First-principles data

| compound | space group | case | method | remark | result |
|---|---|---|---|---|---|
| monoclinic CsRbAg2HfSe4 | #3 | substitutional Sc impurity at the Hf site, substituted fraction x = 1/4 | MS0 | doubtful: it includes the strain energy of another functional's geometry | substitution energy E_sub 0.59 eV |
| orthorhombic ZnInNO | #26 | - | HISS | - | calculated widest DOS gap near the Fermi level EF 1.838 eV; calculated HOMO-LUMO energy gap ΔEHL 1.838 eV |